DFT results

Crystal  Symmetry  System  Functional  Result  experiment
ScBr3  R-3, #148  freestanding sheet, 4 layers thick  rVV10  VBM depth below vacuum 7.2 eV  -
Al3AuSc2  R-3m, #166  silver-on-gold substitution (AgAu), 1 out of 8  PET-OMat-S (machine-learned potential)  substitution energy 1.0 eV  -
A15 PtV3  -  tungsten-on-vanadium substitution (W_V), 1 out of 24  MACE-MPA-0 (machine-learned potential)  substitution energy 0.3 eV  -
(111) SnCu3 surface  Pm-3m, #221  film thickness 6.6 Å  PBEsol  calculated electronic band gap 0.0 eV  bulk SnCu3 (phase not stated): band gap 0 eV (a metal, no gap)